r2SCAN with HSE06 band edges run on Os on SiGe(110) finished: n-type barrier height = 0.538 eV, p-type barrier height = 0.496 eV
r²SCAN run on chalcopyrite silver gallium telluride finished: modulus of rigidity = 18 GPa, Young's modulus = 47 GPa
r2SCAN+rVV10 run on Fm-3m Au(100) on Pm-3m BaZrO3(100) (remark: this method failed a lab check: work of separation) finished: work of separation W_sep = 1.19 J m-2
r2SCAN+rVV10 with HSE06 band edges run on Na(100) on SrTe(100) (remark: this method failed a lab check: a barrier's change between two metals on one substrate) finished: n-type barrier height = 0.0524 eV, p-type barrier height = 2.15 eV
r²SCAN run on HfC on Si(001) finished: interface energy = 1.49 J m-2
HSE06+SOC run on In₀.₀₆₂₅Al₀.₈₇₅Ga₀.₀₆₂₅P/GaP₀.₅₆₂₅As₀.₄₃₇₅ heterojunction, (001) orientation, at the in-plane lattice constant of GaP finished: CBO (GaP0.5625As0.4375 − In0.0625Al0.875Ga0.0625P) = 0.532 eV, VBO (In0.0625Al0.875Ga0.0625P − GaP0.5625As0.4375) = -0.827 eV, computed E_g(In₀.₀₆₂₅Al₀.₈₇₅Ga₀.₀₆₂₅P) = 2.15 eV, computed E_g(GaP0.5625As0.4375) = 1.85 eV
r²SCAN run on rhombohedral Ba₃Y₄O₉ in No. 155 finished: B_0 = 110 GPa
r2SCAN+rVV10 run on LaOCl(001)/TiO₂(100) [P4₂/mnm] interface finished: work of separation W_sep = 0.188 J m-2, shortest nearest-neighbour distance across the interface = 2.90 Å, dipole potential step across the interface = -0.118 eV
r2SCAN+rVV10 run on Pd(001) on TiN(001) (rock salt structure) finished: work of separation W_sep = 2.82 J m-2, work of adhesion (limited to the metal's work of cohesion) = 2.82 J m-2, angle of contact = 70.0 °, interfacial distance = 2.09 Å
r2SCAN+rVV10 run on Pt(111)/InN(0001)A interface finished: shortest nearest-neighbour distance across the interface = 1.96 Å, dipole potential step across the interface = 0.748 eV
r2SCAN+rVV10 with HSE06 band edges run on Ge(111)/K₂SnCl₆(111) interface finished: VBO (Ge − K₂SnCl₆) = 1.93 eV, CBO (Ge − K₂SnCl₆) = -1.10 eV
r2SCAN+rVV10 run on Co(0001)/NaCl(001) finished: interfacial distance = 2.82 Å
r²SCAN run on Be on AlGaSb2(110) finished: interface energy = 1.64 J m-2
r2SCAN+rVV10 with HSE06 band edges run on Ni₂In₃(0001) on Si(111) (remark: this method failed a lab check: a barrier's change between two metals on one substrate) finished: n-type barrier height = 0.863 eV, p-type barrier height = 0.252 eV
r2SCAN+rVV10 with HSE06 band edges run on Te(101̄0)/CuCrO₂(11̄02) interface finished: VBO (Te − CuCrO₂) = 0.824 eV, CBO (Te − CuCrO₂) = -2.02 eV
r2SCAN+rVV10 with HSE06 band edges run on Fm-3m TiN(100) on C2/c MgGeO3(110) (remark: this method failed a lab check: a barrier's change between two metals on one substrate) finished: n-type barrier height = 0.0979 eV, p-type barrier height = 4.49 eV